Calculated properties

compound & case & method & remark & binding energy of the Mo 3d5/2 photoemission line (zero at the Fermi level, calibrated using one measured line) [eV] & XPS chemical shift of Mo 3d5/2 from the substrate component [eV] \\
\hline
bare Mo(110) & surface Mo atom (bonded to 2 H and 10 Mo, and to 2 C of the adsorbate; level with the adsorbate-free surface's top heavy atom) beside reacted SiH3(NEt2) (split into C4H11NSi (on Mo) and 2 × H (on Mo)), coverage 0.89 per nm² & RPBE ΔSCF on r²SCAN+rVV10 geometries & its lab check passed, but had no case like this; other products may be lower & 227.91 & 0.02 \\